dissociation of the gas-phase dimer (LiBr)2 into two LiBr monomers
functional: PBE0-D3(BJ)//ωB97X-D3(BJ)
remark: not checked against measurements
ΔE_diss(0 K): 2.09 eV

amorphous InGaZnO4, O atom (bonded to 1 In, 2 Ga and 1 Zn; 3.20 Å from the defect) at an O vacancy (charge +2; the missing O was bonded to 1 In, 1 Ga and 1 Zn; nearest metals Ga at 2.3 Å, In at 2.5 Å, Zn at 2.7 Å, Ga at 2.7 Å and Ga at 3.2 Å)
functional: LAK on r²SCAN geometries
remark: such values missed their lab check; a learned potential made the glass
¹⁷O C_Q: 1.13 MHz

a-In-Ga-O (cation ratio In:Ga = 1:1), In atom (neighbours O at 2.09, 2.10, 2.19 and 2.19 Å; H at 1.79 Å; nearest metal In at 3.25 Å; 1.79 Å from the defect) at an O vacancy holding one H (charge -1; as H on metal; the missing O was bonded to 3 In; nearest metals In at 1.7 Å, In at 1.9 Å, In at 2.4 Å, Ga at 3.4 Å and In at 3.4 Å)
functional: LAK ΔSCF on r²SCAN geometries
remark: not checked against measurements; a learned potential made the glass; metals trap two of the electrons, and in HSE06 such forms are almost never as stable as charge +1; without the cell's charged background, about 0.2 eV higher per unit of positive charge
In 3d core-level shift (CLS) from the mean In binding energy in the pristine film: -0.75 eV

S–Re pair (neutral atoms, isolated), lowest-lying state found, taken as positive with the positive pole at Re
functional: scalar-relativistic r²SCAN
permanent dipole moment (PDM) at R = 1.2 Å: -1.26 D
permanent dipole moment (PDM) at R = 1.3 Å: -0.49 D
permanent dipole moment (PDM) at R = 1.4 Å: -0.05 D
permanent dipole moment (PDM) at R = 1.5 Å: 0.22 D
permanent dipole moment (PDM) at R = 1.6 Å: 0.44 D
permanent dipole moment (PDM) at R = 1.8 Å: 1.39 D

4H-silicon carbide (space group P63mc), v_C-v_Si associate, 4H polytype, charge -2, on the Si site with 4 C at 1.88 to 1.89 Å and the C site with 4 Si at 1.88 to 1.90 Å, atom: Si with 4 C at 1.78 to 1.91 Å, 3.0 Å from the defect
functional: HSE06 ΔSCF on r²SCAN geometries
remark: such values missed their lab check; the frozen core may make Si's shifts 10 to 20% too large
Si 2p XPS chemical shift vs. the equivalent site in the defect-free crystal: -1.28 eV
Si 2p binding energy minus its site-averaged value in the defect-free lattice: -1.26 eV

V adatom on a free-standing 1T-PtSe2 monolayer containing a single top-layer Se vacancy
functional: HSE06+rVV10 on r²SCAN+rVV10 geometries
remark: not checked against measurements
penetration barrier from above, relative to the landing site: 2.34 eV
crossing barrier from the lower face to the upper face, with the landed adatom as initial state: 0.28 eV

tolbachite (copper(II) chloride)
functional: r²SCAN+rVV10//rev-vdW-DF2
remark: not checked against measurements; open d shells are described poorly without a U
Gibbs formation energy at 200 °C under 1 bar Cl2, from solid Cu, harmonic phonons: -0.561 eV per atom
Gibbs formation energy at 300 °C under 1 bar Cl2, from solid Cu, harmonic phonons: -0.513 eV per atom
Gibbs formation energy at 400 °C under 1 bar Cl2, from solid Cu, harmonic phonons: -0.465 eV per atom

amorphous SiC:H with a hydrogen content of 42 at.% (simulation cell Si40C44H60), reaction Si-Si + H2O → Si-OH + H-Si of one molecule with one Si-Si bond, at one 2.4 Å bond picked as typical, with the attacked Si bonded to 1 H, 1 C and 2 Si, and the leaving Si to 3 C and 1 Si at angles of 89°, 111° and 119° to the bond, with the molecule beside it, before it reacts
functional: r²SCAN+rVV10
remark: the glass is a bond-switching model
attacked-Si Bader charge: 1.04 e
Bader effective charge of the departing Si atom: 2.19 e
net Bader charge on the reacting molecule's O: -1.26 e
Bader charge on the transferred H atom: 0.60 e

monoclinic ZrO2 (space group P21/c), Cu on Zr's site, in its lowest form at each charge
functional: HSE06
remark: the supercell may bias an open shell's anisotropy; not checked against measurements
CTL (-2/-3) referenced to the valence band edge, cell volume changed hydrostatically by -1.5%: 4.279 eV
CTL (-2/-3) referenced to the valence band edge, cell volume changed hydrostatically by +1.5%: 4.075 eV
(-2/-3) charge transition level above the VBM at -2% biaxial strain in the (001) plane: 4.372 eV
(-2/-3) charge transition level above the VBM at +2% biaxial strain in the (001) plane: 3.950 eV
CTL (-2/-3) referenced to the valence band edge at -1% strain, uniaxial loading along [100]: 4.249 eV
CTL (-2/-3) referenced to the valence band edge at +1% strain, uniaxial loading along [100]: 4.086 eV

the gas-phase dissociative ionization e⁻ + Co(CO)2(NO)(N2) → Co(CO)2(NO) + N2⁺ + 2 e⁻
functional: PBE0-D3(BJ)//ωB97X-D3(BJ)
remark: not checked against measurements
thermodynamic energy threshold E_thr at 0 K: 16.30 eV

Ir–Tl pair (neutral atoms, isolated), lowest electronic state found, head-on collision, vs. center-of-mass energy
functional: scalar-relativistic r²SCAN
remark: not checked against measurements
classical turning point at 300 eV: 1.041 angstrom
classical turning point at 1000 eV: 0.792 angstrom
classical turning point at 3000 eV: 0.596 angstrom

CH3C(CH)CH* fragmentation step giving CH3CCH* + CH* on a RhAl(110) slab with an Al/Rh mixed termination
functional: r²SCAN+rVV10//rev-vdW-DF2
remark: the same calculation in rev-vdW-DF2 missed its lab check; the saddle has no imaginary mode on a rigid slab; the barrier may be too low, as DFT didn't follow the whole path
E_a from the adsorbed reactant: 1.29 eV

amorphous HfO2, reaction Hf-O + NH3 → Hf-NH2 + H-O of one molecule with one Hf-O bond, at one 2.2 Å bond picked as typical, with the attacked Hf bonded to 6 O, and the leaving O to 4 Hf at angles of 99°, 102° and 105° to the bond
functional: PBE0-D3(BJ) on r²SCAN+rVV10 geometries
remark: not checked against measurements; a learned potential made the glass; other bonds change too; the search is unsure in glasses with a metal
E(pre-reaction complex) − E(empty glass) − E(free molecule): -0.60 eV

the gas-phase reaction Ir(EtCp)(cod) → IrH(cod) + cyclo[C(CHCH3)CHCHCHCH], cod: 1,5-cyclooctadiene
functional: r²SCAN+rVV10//PBE0-D3(BJ)
remark: not checked against measurements
Δ_rH(298 K): 334.0 kJ/mol

aqueous oxidation of the Si-H bond of Si(SiH3)3-H (a cluster model of silicon) by H2O2 with NH3, 3 more explicit waters, c(etchant) = 1 mol/L, etchant preassembled, oxidation in multiple steps
functional: ωB97M-V/SMD//B3LYP-D4
remark: this method missed its lab check; probably too high, as this functional overestimates saddles with a long O-O bond
free energy of activation ΔG_act (25 °C, max. rise from reactants or any prior minimum): 128.3 kJ/mol
log10 of the Eyring rate constant per bond (s⁻¹) at 25 °C and 1 M preassociated etchant: -9.7

Si dangling bond with three Si back-bonds in the near-interface region of Si(001) covered by HfO2, 0.7 Å into the Si from interface 2, the lower (001) face of Si against HfO2, total charge 0, reaction: Si• + NH3 → Si-NH2 + H
functional: r2SCAN
remark: one path at one site in one model; the released atom ends up bonded, not free; not checked against measurements
E_IS − E(DB⁰) − E(NH3, gas): -0.73 eV
energy of the reaction-path end point relative to the neutral dangling bond and NH3 at infinite separation: -0.82 eV